Compound, Space group, Functional, Result
Pd3K2O4, "R-3m, #166", "r2SCAN, of the electrons alone, at long wavelengths", refractive index n 2.118; birefringence Δn 0.608
hexagonal lithium antimonide, "P63/mmc, #194", HSE06, magnetic moment 0.0 μB/atom